Calculations on the reaction O-H* + Ru(EtCp)2 → O-Ru(EtCp)* + EtCpH (Ru(EtCp)2 = bis(ethylcyclopentadienyl)ruthenium) at a full inhibitor layer of CF3COOH (bound by CF3COOH + OH* → C2O2F3* + H2O; 3.4 per nm²), less one molecule per cell, on a-SiO₂ slab with 4.1 surface OH per nm² (lateral cell area: 1.45 nm²) with r2SCAN+rVV10 (remark: not checked against measurements; one patch of a glass that a learned potential made; the separated products may be too high; the slab has a lower form) yield a reaction energy (from the separated reactants to the separated products) of 2.09 eV.
Calculations on Mo–CH₂CHCH bond cleavage in adsorbed Mo(CH₂CHCH), giving Mo* + CH₂CHCH*, on Mo(110) with rev-vdW-DF2 (remark: this method puts whole depositions too far uphill) yield a reaction energy (each species adsorbed separately) of -0.27 eV.
Calculations on an O atom (of a hydroxyl; neighbours Zn at 1.94 Å (which has 4 O), In at 2.33 Å (4 O), In at 2.47 Å (7 O); H at 0.976 Å; 0.98 Å from the defect) at interstitial H (charge -1; as a hydroxyl; nearest metals Zn at 2.4 Å, Zn at 2.5 Å, In at 2.6 Å, In at 2.6 Å and In at 2.8 Å) in amorphous In-Zn oxide (In:Zn = 1:2) with HSE06 ΔSCF on r2SCAN geometries (remark: a learned potential made the glass; it may ionize in a larger cell; metals trap two of the electrons, and in HSE06 such forms are almost never as stable as charge +1; includes a lasting rearrangement of the glass; without the cell's charged background, about 0.2 eV higher per unit of positive charge) yield a core-level O 1s binding-energy shift (relative to its element's mean in the defect-free film) of 0.64 eV.
Calculations on a free-standing HfO₂ slab (parent phase: tetragonal P42/nmc, orientation: (101), cation layers: 6) (indexed on a 3.6 × 3.6 × 5.2 Å cell, bare, doped with 1 N for O and 1 F for O per 45 Å² cell, dopants in the second cation layer) with LDA on r2SCAN+rVV10 geometries (remark: not checked against measurements; includes the doped film's leaving its phase) yield a solution energy (taking up HF and NH3 and giving off H2O) of 1.145 eV per N and a change on doping in the vacuum-level step (face near the dopants minus far face) of -2.16 eV.